DFT-r2SCAN predicts that La₂Pd₃ZnSi₄ (lanthanum palladium zinc silicide) (P4̄m2, No. 115) has a reflectance trough wavelength of 670 nm and a R at the reflectance dip of 46 %.
DFT-r2SCAN predicts that Y₃Rh₂Ge₃ (yttrium rhodium germanide) (Cmcm, No. 63) has a V_zz(Rh) of 8.55 ×10²¹ V/m² and a rhodium electric field gradient (EFG) asymmetry parameter of 0.06.
DFT-r2SCAN predicts that SrCaTi₂Ge₂O₁₀ (P2₁, No. 4) has a nearest-neighbour Ge–O distance of 1.75 Å, a nearest-neighbour Ti–O distance of 1.80 Å, a nearest-neighbour Ca–O distance of 2.32 Å and a nearest-neighbour Sr–O distance of 2.43 Å.
DFT-r2SCAN predicts that CsRb₂ZnF₆ (cesium rubidium zinc fluoride) (P2₁/c, No. 14) has a Fermi-level density of states of 0.67 per eV per atom.